First-principles data

Formula	Symmetry	Case	Theory	Remark	Result
a-Al2O3/a-InGaZnO4 stack	-	O atom (bonded to 3 Al at 1.73 to 1.95 Å; 3.0 Å from the defect's centre; 3.1 Å into the amorphous Al2O3 from the interface) at an O vacancy with added Cl (charge +1; 2.1 Å into the amorphous Al2O3 from the interface) in a stack	r2SCAN ΔSCF on HSE06 geometries	atoms' shifts narrowly missed their lab check; one small model of the interface; includes a wider rearrangement of the stack	EB − ⟨EB⟩ for O 1s (average taken inside the amorphous Al2O3 without the defect) 0.55 eV
monoclinic hafnium(IV) oxide	-	complex of the Cu interstitial and substitutional Lu on the Hf site, charge +2, atom: O with 1 Cu at 1.82 Å, 2 Hf at 2.18 Å and 1 Lu at 2.30 Å, 1.8 Å from the defect	r2SCAN ΔSCF	such values missed their lab check; less sure, as charge may have moved towards the hole	O 1s core-level shift relative to the same site in the perfect crystal 1.09 eV; O 1s core-level shift with respect to the site-averaged pristine bulk value 0.85 eV; core-hole screening component of the oxygen 1s XPS chemical shift vs. the same crystallographic site in the defect-free crystal -0.56 eV
a-InGaZnO (In:Ga:Zn = 3:2:1)	-	O atom (neighbours Ga at 1.87 Å (which has 5 O), In at 2.22 Å (6 O), In at 2.24 Å (5 O), In at 2.28 Å (5 O); 2.54 Å from the defect) at interstitial H (charge -1; as H on metal; nearest metals In at 1.8 Å, Ga at 2.4 Å, Ga at 2.9 Å, In at 2.9 Å and Zn at 3.0 Å)	r2SCAN ΔSCF	not checked against measurements; a learned potential made the glass; usually not the lowest form at this charge; without the cell's charged background, about 0.2 eV higher per unit of positive charge	O 1s binding energy relative to the average for oxygen in the defect-free film 0.19 eV
HfO2 on Si(110) with an interfacial SiO2 layer	-	O atom (bonded to 1 Si at 1.63 Å and 2 Hf at 2.10 to 2.40 Å; 2.3 Å from the defect's centre; 0.3 Å into the amorphous HfO2 from the SiO2/HfO2 interface nearest the channel's upper face) at an O vacancy (charge 0; 0.9 Å into the amorphous HfO2 from the SiO2/HfO2 interface nearest the channel's upper face) in a stack	PBEsol ΔSCF on HSE06 geometries	atoms' shifts narrowly missed their lab check; one small model of the interface	EB(O 1s, with defect) − EB(O 1s, same atom without defect) 0.35 eV; contribution of initial-state effects to the oxygen 1s XPS shift compared with the same atom without the defect 0.48 eV; final-state contribution to the O 1s core-level shift relative to the same atom without the defect -0.13 eV
a-InGaZnO (In:Ga:Zn = 2:1:2)	-	O atom (of a hydroxyl; neighbours In at 2.06 Å (which has 6 O), In at 2.12 Å (6 O); H at 0.999 Å; 1.0 Å from the defect) at interstitial H (charge -1; as a hydroxyl; nearest metals Zn at 2.6 Å, In at 2.6 Å, In at 2.9 Å, In at 2.9 Å and In at 3.0 Å)	HSE06 ΔSCF on r2SCAN geometries	a learned potential made the glass; it may ionize in a larger cell; metals trap two of the electrons, and in HSE06 such forms are almost never as stable as charge +1; without the cell's charged background, about 0.2 eV higher per unit of positive charge	O 1s binding energy relative to the average for oxygen in the defect-free film 0.09 eV
In2O3 in the amorphous phase	-	O atom (neighbours In at 2.09 Å (which has 4 O), In at 2.22 Å (6 O), In at 2.24 Å (6 O), In at 2.45 Å (6 O)), quenched, defect-free, sample ID 7	HSE06 ΔSCF on r2SCAN geometries	not checked against measurements; a learned potential made the glass	O 1s binding energy relative to the average for oxygen in the defect-free film 0.11 eV
amorphous In-Ga-Zn oxide (In:Ga:Zn = 1:2:1)	-	O atom (neighbours Ga at 1.87 Å (which has 4 O), Zn at 1.92 Å (4 O), Zn at 1.97 Å (4 O), Zn at 2.06 Å (4 O)), defect-free, quenched sample 7	LAK ΔSCF on r2SCAN geometries	not checked against measurements; a learned potential made the glass	O 1s binding energy relative to the average for oxygen in the defect-free film 0.80 eV
amorphous InZnO_x (In/Zn = 1/2)	-	hydroxyl's O at interstitial H (charge -1; with two electrons trapped on metals)	HSE06 ΔSCF on r2SCAN geometries	a learned potential made the glass; without the cell's charged background, about 0.2 eV higher per unit of positive charge; most sites may ionize in a larger cell; most sites include a lasting rearrangement of the glass; most sites are probably less stable than at charge +1	site-averaged O 1s CLS (29 sites, site BE minus mean O BE in the defect-free film) 1.30 eV; O 1s binding energy minus its mean over O atoms in the defect-free film, lowest of 29 sites 0.52 eV; XPS binding-energy shift of O 1s from the oxygen average in the defect-free film (highest value among 29 sites) 2.12 eV; ΔBE(O 1s) vs. the defect-free film's O mean, avg. of the 5 sites bonded to 2 In + 1 Zn 1.11 eV; ΔBE(O 1s) vs. the defect-free film's O mean, avg. of the 4 sites bonded to 1 In + 1 Zn 1.06 eV; ΔBE(O 1s) vs. the defect-free film's O mean, avg. of the 8 sites bonded to 1 In + 2 Zn 1.43 eV
monoclinic HfO2(010) between W(110) electrodes with 5.6 more O per nm²	-	O atom (bonded to 2 Hf at 2.05 to 2.17 Å and 2 W at 2.08 to 2.34 Å; 2.4 Å from the defect's centre; 1.8 Å into the monoclinic HfO2(010) from the electrode's outer plane) at interstitial H (1.3 Å outside the electrode's outer plane) in a stack	r2SCAN ΔSCF	atoms' shifts narrowly missed their lab check; one small model of the interface	EB(O 1s, with defect) − EB(O 1s, same atom without defect) 0.26 eV
a-InGaZnO (In:Ga:Zn = 3:1:1)	-	O atom (of a hydroxyl; neighbours Ga at 1.90 Å (which has 4 O), In at 2.25 Å (6 O); H at 0.979 Å; 0.98 Å from the defect) at interstitial H (charge -1; as a hydroxyl; nearest metals Ga at 2.5 Å, In at 2.6 Å, In at 2.6 Å, Ga at 2.6 Å and In at 3.1 Å)	HSE06 ΔSCF on r2SCAN geometries	a learned potential made the glass; metals trap two of the electrons, and in HSE06 such forms are almost never as stable as charge +1; without the cell's charged background, about 0.2 eV higher per unit of positive charge	O 1s binding energy relative to the average for oxygen in the defect-free film 2.26 eV
a-InGaZnO (In:Ga:Zn = 2:1:3)	-	O atom (of those within 4 Å) whose 1s level changes most at an O vacancy (charge 0)	HSE06 ΔSCF on r2SCAN geometries	not checked against measurements; a learned potential made the glass; some sites may ionize in a larger cell; some sites include a lasting rearrangement of the glass	mean O 1s core-level binding-energy shift over the 5 sites bonded to 1 In, 1 Ga and 2 Zn (relative to the O mean in the defect-free film) 0.31 eV
dehydrated amorphous SiO2 with strained, exposed Si sites and 1.4 free OH/nm²	-	O atom (bonded to C and Si, and to Si of the surface) of intact adsorbed SiPh(OMe)3, adsorption density 0.69 nm⁻²	r2SCAN ΔSCF on r2SCAN+rVV10 geometries	not checked against measurements; one small patch, and a learned potential made the glass; the surface is metastable, as it has a lower form; at best metastable, as a reacted form is lower	core-level O 1s binding-energy shift (relative to O bonded to C and Si in gaseous SiPh(OMe)3) 2.18 eV; initial-state part of the O 1s shift (relative to O bonded to C and Si in gaseous SiPh(OMe)3) 3.22 eV; final-state (screening) part of the O 1s shift (relative to O bonded to C and Si in gaseous SiPh(OMe)3) -1.04 eV
Ga2O3 in the amorphous phase	-	O atom (neighbours Ga at 1.83 Å (which has 4 O), Ga at 1.93 Å (5 O), Ga at 1.97 Å (4 O); 3.03 Å from the defect) at an O vacancy (charge 0; the missing O was bonded to 3 Ga; nearest metals Ga at 1.4 Å, Ga at 1.7 Å, Ga at 2.3 Å, Ga at 3.3 Å and Ga at 3.4 Å)	r2SCAN ΔSCF	not checked against measurements; a learned potential made the glass; includes a lasting rearrangement of the glass	O 1s binding energy relative to the average for oxygen in the defect-free film -0.54 eV
clean Co(0001)	-	O atom (bonded to C, and to 3 Co of the surface) of intact adsorbed butanal, adsorption density 1.19 nm⁻²	RPBE ΔSCF on r2SCAN+rVV10 geometries	not checked against measurements	core-level O 1s binding-energy shift (relative to O bonded to C in gaseous butanal, after adding the adsorbate-free surface's work function) -1.95 eV
hydroxylated hexagonal La2O3(0001), with 10.0 OH per nm²	-	surface O atom (bonded to O and 5 La; 3.5 Å below the adsorbate-free surface's top heavy atom) beside reacted ClF3 (split into ClF2 (on La) and F (on La)), coverage 0.83 per nm²	PBEsol ΔSCF on r2SCAN+rVV10 geometries	its lab check passed, but had no case like this; one of several forms of this termination; the surface is metastable, as it has a lower form; the substrate's O line converged slowly; other products may be lower; a little less sure, as it converged slowly	O 1s relative binding energy (substrate line set to zero) 2.97 eV
SiO2 on (111) silicon (model 2)	-	O atom (bonded to 2 Si at 1.60 to 1.62 Å with an angle of 161°; 4.1 Å from the defect's centre; 1.9 Å into the amorphous SiO2 from the interface) at a Si dangling bond (backed by three Si, a centre of the Pb family) (charge 0; spin moment 1 μB; 1.1 Å into the Si from the interface) in a stack	PBEsol ΔSCF on HSE06 geometries	atoms' shifts narrowly missed their lab check; one small model of the interface; the mean of any spin-split line	EB(O 1s, with defect) − EB(O 1s, same atom without defect) -0.02 eV
amorphous In-Ga-Zn oxide (In:Ga:Zn = 1:1:4)	-	O atom (neighbours Zn at 1.95 Å (which has 4 O), In at 2.12 Å (4 O), In at 2.15 Å (4 O), Zn at 2.26 Å (4 O); 2.56 Å from the defect) at an O vacancy (charge 0; the missing O was bonded to 1 In, 1 Ga and 2 Zn; nearest metals Ga at 1.6 Å, Zn at 1.7 Å, In at 2.1 Å, Zn at 2.6 Å and Ga at 3.3 Å)	r2SCAN ΔSCF	not checked against measurements; a learned potential made the glass	O 1s binding energy relative to the average for oxygen in the defect-free film 0.65 eV
a-InGaZnO (In:Ga:Zn = 10:1:1)	-	O atom (neighbours In at 2.07 Å (which has 5 O), In at 2.18 Å (6 O), In at 2.18 Å (6 O); 1.93 Å from the defect) at an O vacancy (charge +2; the missing O was bonded to 4 In; nearest metals In at 2.1 Å, In at 2.2 Å, In at 2.5 Å, In at 2.7 Å and In at 3.0 Å)	LAK ΔSCF on r2SCAN geometries	not checked against measurements; a learned potential made the glass; includes a lasting rearrangement of the glass; without the cell's charged background, about 0.2 eV higher per unit of positive charge	O 1s binding energy relative to the average for oxygen in the defect-free film -0.48 eV
amorphous InZnO_x (In/Zn = 1/5)	-	O atom (neighbours Zn at 1.91 Å (which has 3 O), Zn at 1.98 Å (4 O), Zn at 2.05 Å (4 O), In at 2.27 Å (5 O); 1.65 Å from the defect) at an O vacancy (charge +2; the missing O was bonded to 4 Zn; nearest metals Zn at 1.9 Å, Zn at 2.2 Å, Zn at 2.5 Å, Zn at 2.5 Å and Zn at 3.3 Å)	LAK ΔSCF on r2SCAN geometries	not checked against measurements; a learned potential made the glass; without the cell's charged background, about 0.2 eV higher per unit of positive charge	O 1s binding energy relative to the average for oxygen in the defect-free film 0.85 eV
amorphous InZnO_x (In/Zn = 1/3)	-	O atom (neighbours Zn at 1.90 Å (which has 4 O), Zn at 1.95 Å (4 O), Zn at 1.97 Å (4 O), Zn at 2.05 Å (4 O)), quenched, defect-free, sample ID 7	HSE06 ΔSCF on r2SCAN geometries	not checked against measurements; a learned potential made the glass	O 1s binding energy relative to the average for oxygen in the defect-free film -0.01 eV
o-Hf0.5Zr0.5O2(100)/a-SiO2 heterostructure	-	O atom (bonded to 2 Hf at 2.06 to 2.36 Å and 2 Zr at 2.14 to 2.28 Å; 2.4 Å from the defect's centre; 5.4 Å into the orthorhombic Hf0.5Zr0.5O2 from the interface) at an O vacancy (charge +1; spin moment 1 μB; 4.5 Å into the orthorhombic Hf0.5Zr0.5O2 from the interface) in a stack	HSE06 ΔSCF	atoms' shifts narrowly missed their lab check; one small model of the interface; the alloy is an ordered stand-in; the mean of any spin-split line	O 1s XPS shift relative to the mean line of pristine orthorhombic Hf0.5Zr0.5O2 0.41 eV
monoclinic zirconium(IV) oxide	P2_1/c, #14	complex of the H interstitial and substitutional C on the O site, charge +3, on the O site with 3 Zr at 2.05 to 2.16 Å, atom: O with 1 C at 1.46 Å and 3 Zr at 2.17 to 2.30 Å, 1.5 Å from the defect	PBEsol ΔSCF on r2SCAN geometries	such values missed their lab check	O 1s core-level shift relative to the same site in the perfect crystal 2.39 eV; O 1s core-level shift with respect to the site-averaged pristine bulk value 2.16 eV
amorphous HfO2 on amorphous In2O3	-	O atom (bonded to 3 In at 2.03 to 2.16 Å; 3.0 Å from the defect's centre; 4.2 Å into the amorphous In2O3 from the interface) at an O vacancy (charge 0; 1.3 Å into the amorphous In2O3 from the interface) in a stack	PBEsol ΔSCF on HSE06 geometries	atoms' shifts narrowly missed their lab check; one small model of the interface	EB − ⟨EB⟩ for O 1s (average taken inside the amorphous In2O3 without the defect) -0.65 eV; initial-state O 1s CLS vs. the mean line of the defect-free a-In2O3 interior -0.50 eV; O 1s CLS, screening part (ref. mean line inside defect-free a-In2O3) -0.15 eV
rock-salt magnesium monoxide	-	complex of substitutional F on the O site and substitutional Al on the Mg site, charge 0, atom: O with 1 Al at 1.92 Å and 5 Mg at 2.14 to 2.24 Å, 1.9 Å from the defect	r2SCAN ΔSCF	such values missed their lab check	EB(O 1s) − EB(O 1s, perfect crystal) 0.45 eV; initial-state O 1s binding-energy shift with respect to the pristine crystal 0.62 eV; final-state contribution to the O 1s core-level shift relative to the perfect crystal -0.17 eV
bare β-Si3N4(0001)	-	O atom (bonded to C, and to Si of the surface; O-C 1.34 Å, O-surface Si 1.65 Å) of intact adsorbed dicobalt hexacarbonyl tert-butylacetylene, coverage 0.67 per nm²	r2SCAN ΔSCF on r2SCAN+rVV10 geometries	not checked against measurements; the surface is metastable, as it has a lower form; partly dissociated, with a bond stretched by over 18%; at best metastable, as a reacted form is lower; a bond of the surface opens	core-level O 1s binding-energy shift (relative to O bonded to C in gaseous CCTBA) -1.16 eV; initial-state part of the O 1s shift (relative to O bonded to C in gaseous CCTBA) -0.18 eV; final-state (screening) part of the O 1s shift (relative to O bonded to C in gaseous CCTBA) -0.98 eV
amorphous InZnO_x (In/Zn = 2/1)	-	O atom (neighbours Zn at 2.10 Å (which has 4 O), In at 2.11 Å (4 O), In at 2.11 Å (6 O), In at 2.32 Å (6 O); 2.59 Å from the defect) at interstitial H (charge -1; as H on metal; nearest metals Zn at 1.9 Å, In at 2.0 Å, Zn at 2.1 Å, Zn at 2.8 Å and In at 3.3 Å)	r2SCAN ΔSCF	not checked against measurements; a learned potential made the glass; usually not the lowest form at this charge; without the cell's charged background, about 0.2 eV higher per unit of positive charge	O 1s binding energy relative to the average for oxygen in the defect-free film -0.39 eV
amorphous GaZnO_x (Ga/Zn = 1/2)	-	O atom (neighbours Ga at 1.82 Å (which has 4 O), Zn at 1.91 Å (5 O), Zn at 1.91 Å (4 O); 3.08 Å from the defect) at an O vacancy holding two H (charge 0; as two H on metals; the missing O was bonded to 1 Ga and 3 Zn; nearest metals Zn at 2.0 Å, Ga at 2.2 Å, Zn at 2.3 Å, Zn at 2.3 Å and Ga at 3.3 Å)	LAK ΔSCF on r2SCAN geometries	not checked against measurements; a learned potential made the glass	O 1s binding energy relative to the average for oxygen in the defect-free film -0.24 eV
a-La2O3/a-HfO2 stack	-	O atom (bonded to 4 La at 2.30 to 3.02 Å; 2.8 Å from the defect's centre; 3.0 Å into the amorphous La2O3 from the interface) at an O vacancy (charge 0; 3.5 Å into the amorphous La2O3 from the interface) in a stack	HSE06 ΔSCF	atoms' shifts narrowly missed their lab check; one small model of the interface; includes a wider rearrangement of the stack; atoms move off their sites; the atoms were relaxed in a higher electronic state	EB − ⟨EB⟩ for O 1s (average taken inside the amorphous La2O3 without the defect) -0.11 eV
a-Al2O3/a-SiO2 stack	-	O atom (bonded to 3 Al at 1.83 to 1.87 Å; 2.4 Å from the defect's centre; 4.7 Å into the amorphous Al2O3 from the interface) at an O vacancy (charge +2; 3.7 Å into the amorphous Al2O3 from the interface) in a stack	PBEsol ΔSCF on HSE06 geometries	atoms' shifts narrowly missed their lab check; one small model of the interface; includes a wider rearrangement of the stack	EB(O 1s, with defect) − EB(O 1s, same atom without defect) 0.98 eV; contribution of initial-state effects to the oxygen 1s XPS shift compared with the same atom without the defect 1.01 eV; final-state contribution to the O 1s core-level shift relative to the same atom without the defect -0.03 eV
a-InGaZnO (In:Ga:Zn = 5:1:6)	-	O atom (neighbours In at 2.08 Å (which has 5 O), In at 2.21 Å (5 O), Zn at 2.22 Å (6 O), In at 2.40 Å (5 O)), quenched, defect-free, sample ID 7	HSE06 ΔSCF on r2SCAN geometries	not checked against measurements; a learned potential made the glass	O 1s binding energy relative to the average for oxygen in the defect-free film -0.16 eV
clean Pt(111)	-	O atom (in OH; bonded to H, and to Pt of the surface; accepting an H bond from O) of reacted H2O2 (split into 2 × OH (on Pt)), adsorption density 0.94 nm⁻²	r2SCAN ΔSCF on r2SCAN+rVV10 geometries	not checked against measurements; other products may be lower	O 1s core-level shift relative to O bonded to H and O in gas-phase H2O2 (adsorbate-free surface's work function added) -5.21 eV; initial-state part of the O 1s shift (relative to O bonded to H and O in gaseous H2O2, after adding the adsorbate-free surface's work function) -0.72 eV; final-state (screening) part of the O 1s shift (relative to O bonded to H and O in gaseous H2O2, after adding the adsorbate-free surface's work function) -4.49 eV
bare bixbyite Y2O3(111)	-	O atom (in C5HF6O2; bonded to C, and to 2 Y of the surface) of reacted hexafluoroacetylacetone (enol) (split into C5HF6O2 (on Y) and H (on O)), coverage 0.52 per nm²	r2SCAN ΔSCF on r2SCAN+rVV10 geometries	not checked against measurements; other products may be lower; less sure, as electrons probably drifted into a level that the hole pulls down	O 1s CLBE shift referenced to the O bonded to C in the free Hhfac molecule -1.47 eV; final-state effect on the O 1s binding-energy shift with respect to O bonded to C in gaseous hexafluoroacetylacetone -1.48 eV